Computed values

Calculations on ordered YSc<sub>2.5</sub>Al<sub>0.5</sub>N<sub>4</sub> in P4/mmm with DFT (PBEsol) yield an energy of formation of -1.8 eV/atom.

Calculations on ordered Ge<sub>0.5</sub>Si<sub>0.5</sub>O<sub>2</sub> in Pmn2<sub>1</sub> (+0.8% biaxial strain in the (001) plane) with rigid-ion Morse (force field) yield an energy relative to the unstrained cell of 1.947 meV/atom and a mean in-plane stress, positive in tension of 4.411 GPa.

With DFT (LDA), we obtain for ordered Si<sub>1.5</sub>Ge<sub>1.5</sub>N<sub>4</sub> in Pm (-0.5% biaxial strain in the (001) plane) a mean electron mass of 0.45 m_e.

With DFT (r2SCAN), we obtain for nickel disilicide in Fm-3m (+3% uniaxial strain along [001], other dimensions held) a density of states within about 0.2 eV of the Fermi level of 0.278 states/eV per atom, a mean Fermi velocity of 6.843 10⁵ m/s, an energy relative to the unstrained cell of 6.767 meV/atom and a uniaxial stress, positive in tension of 5.767 GPa.

With rev-vdW-DF2, we obtain for wurtzite boron phosphide a density of 2.968 g/cm³, a mean distance to the nearest neighbour of 1.960 Å, a lattice constant a of 3.192 Å, a lattice constant c of 5.298 Å and a shortest distance from B to another atom of 1.960 Å. Measurements on BP (cubic, F-43m) find a density of 2.97 g/cm³.

With DFT (PBEsol), we obtain for a 2D sheet of ordered TiSTe<sub>0.75</sub>Se<sub>0.25</sub> (+4.8% biaxial strain in its plane) a work function of 4.9 eV.

With DFT (PBE), we obtain for TiSi<sub>3</sub>O<sub>8</sub> in P3 a mean electronic relative permittivity of 2.402, a long-wavelength refractive index (mean over directions) of 1.550 and a birefringence (extraordinary less ordinary index) of 0.003.

Calculations on CeMoSi in P4/nmm (on the lattice of CeFeSi) with DFT (PBEsol) yield a mean distance to the nearest neighbour of 2.602 Å and a mean distance from the Mo site to its 4 nearest neighbours of 2.492 Å.

With Stillinger-Weber (force field), we obtain for Zn8S7Se in P3m1 a volume of 20 Å³/atom.

Calculations on GaCdInO4 in R3m with SevenNet-0 (machine-learned potential) yield a lowest optical phonon at the zone centre (negative if imaginary) of 62.15 cm⁻¹.

Calculations on ordered Na<sub>2</sub>Si<sub>0.5</sub>Ge<sub>0.5</sub>O<sub>3</sub> in Cm (at 6 GPa) with DFT (PBE) yield a longest distance from Na to its first shell of neighbours of 2.546 Å and a change in volume of -8.268 %.

Calculations on Pb<sub>6</sub>S<sub>3</sub>SeTe<sub>2</sub> in C2/m with DFT (PBE) (remark: without LO-TO splitting) yield a top optical phonon of 178 cm-1.

Calculations on BaPbZr<sub>2</sub>O<sub>6</sub> in Pmm2 with PBE+SOC yield a mean electron mass of 1.00 m_e.

Calculations on a sheet of GeSb2Se4 with r²SCAN+rVV10 (remark: doubtful: it includes the strain energy of another functional's geometry) yield an energy of formation of -0.2 eV/atom.

Calculations on dihafnium nitride in P4<sub>2</sub>/mnm (+3% uniaxial strain along [001], other dimensions held) with WC yield a density of states within about 0.2 eV of the Fermi level of 0.451 states/eV per atom.

Calculations on selenium in Pm-3m with DFT (LDA) yield an energy relative to the C2/m structure of -3.08 meV/atom.

Calculations on disodium oxide in P6<sub>3</sub>/mmc with PBE+D4 (remark: doubtful: the cell is unstable against strain in DFT) yield an elastic constant C11 of 62.30 GPa, an elastic constant C12 of 91.78 GPa, an elastic constant C13 of 20.45 GPa, an elastic constant C33 of 36.95 GPa and an elastic constant C44 of 31.34 GPa.

With DFT (PBE), we obtain for TaWMoP3 in R3 a volume of 15 Å³/atom.

With LAK, we obtain for TiCu in Pmma a density of states within about 0.2 eV of the Fermi level of 0.615 states/eV per atom, a mean Fermi velocity of 3.354 10⁵ m/s, a spin polarisation near the Fermi level of 30.67 % and a largest spin moment on one atom of 0.720 μB.

With TPSS, we obtain for SnGe5 in P3m1 (at 1.5 GPa) a density of states within about 0.2 eV of the Fermi level of 0.049 states/eV per atom.

Calculations on Ge<sub>5</sub>Si in P-3m1 with Tersoff (force field) (remark: without LO-TO splitting) yield a top optical phonon of 427 cm-1.

With hybrid DFT (HSE06), we obtain for a sheet of Pb4S3Se (remark: doubtful) an ionization energy of 4.5 eV.

With DFT (PBE), we obtain for NiFe<sub>2</sub> in Fm-3m a net moment of 2.2 μB/atom.

Calculations on MoCrB<sub>8</sub> in C2/m (at 9 GPa) with PET-OMat-S (machine-learned potential) yield a volume of 8 Å³/atom.

With DFT (PBEsol), we obtain for tetragonal strontium nickel molybdate (+2% uniaxial strain along [100]) (remark: doubtful) a mean electron mass of 0.65 m_e.

Calculations on Ni2AuSn in F-43m with revPBE yield an energy of formation of 0.1 eV/atom.

Calculations on ordered Sn<sub>0.5</sub>Ge<sub>0.5</sub>S in Cmc2<sub>1</sub> with SCAN yield a theoretical smallest direct gap of 1.224 eV.

With DFT (PBE), we obtain for In3ScO6 in R3 (-1% biaxial strain in the (0001) plane) a theoretical band gap of 2.1 eV.

With DFT (PBEsol), we obtain for LaYScBiO<sub>6</sub> in Pm a volume of 15 Å³/atom.

With PET-OMat-S+D3(BJ) (machine-learned potential), we obtain for Cu₂SeSO₈ in Amm2, orthorhombic (biaxially strained by -3% in the (001) plane) an energy relative to the unstrained cell of 9.926 meV/atom and a mean in-plane stress, positive in tension of -4.827 GPa.

With SevenNet-0 (machine-learned potential), we obtain for BaZrO<sub>2</sub>F<sub>2</sub> in R3m a lowest optical phonon at the zone centre (negative if imaginary) of 61.75 cm⁻¹.

With DFT (PBEsol), we obtain for ordered Ca<sub>0.5</sub>Sr<sub>0.5</sub>SnO<sub>3</sub> in P4/mmm (at 1.5 GPa) a volume of 13 Å³/atom.